1T-HfS2 in P-3m1 by r2SCAN with independent particles and HSE06's gap, where absorption reaches 1 per μm (remark: by direct transitions alone, 0.97 eV above the indirect gap) -> photon energy at α = 1 × 10⁴ cm⁻¹ 2.81 eV
B2O3-II by DD-RSH-CAM -> theoretical DD-RSH-CAM E_g(min. direct) − E_g(fundamental) 0.19 eV